Simulation summary

## LiSb4Se4S4 in F-43m, element: Sb
r2SCAN+rVV10, calibrated results
¹²¹Sb Mössbauer isomer shift: -5.14 mm/s

## GaSb(BO3)2 in R-3
r2SCAN, calibrated results
¹²¹Sb Mössbauer isomer shift: -12.47 mm/s